Simulation summary

Crystal; Space group; System; Theory; Remark; Computed E_gap [eV]; lab value
Ag2S3Si; P21/c, no. 14; +3% biaxial strain in the (001) plane; M06-2X; -; 5.23; -
As2S3Sb4Te; Cm, no. 8; +0.8% uniaxial strain along [010]; HSE06+D3; -; 0.58; -
Al2LiNaSe4; Amm2, no. 38; -; DFT-PBEsol; -; 1.72; -
CO2; Pbcn, no. 60; -; B1WC; -; 8.31; -
In2Al4N5Sb; P3m1; -; r2SCAN+D4; -; 0.00; -
Hf2N2O; C2/m, no. 12; -; DFT-HSE06; -; 3.12; -
Ti3Ni4Ge4; Immm; at 6 GPa; SCAN+rVV10; -; 0.00; -
C12H12N2Po2; P-1, no. 2; -; HSE06+D3; -; 1.64; -
CdTe; P42/mnm, no. 136; +2.25% shear strain between [001] and [110]; GLLB-SC; -; 1.48; unstrained CdTe (phase not stated): band gap = 1.5 eV (rounded value)
Bi3S2Te; P-3m1, no. 164; -; M11; -; 2.93; -
In3ScSe4Te2; Cm, no. 8; -; DFT (LDA); -; 0.00; -
CdHg2MgSe4; P-1, no. 2; -; LAK; -; 1.89; -
C12H10Cl2HgN2O4; P-1, no. 2; -; SCAN; -; 2.67; -
Ba3MnSb2O6; P-3m1; at 9 GPa; HSE12s; -; 0.00; -
2H-CuAlO2; P63/mmc; +1.5% biaxial strain in the (10-10) plane, other dimensions held; PBEsol+DMFT; -; 3.85; -
Br6Rb2U; Fm-3m, no. 225; +4.5% biaxial strain in the (001) plane, other dimensions held; DFT-PBEsol; doubtful; 0.00; -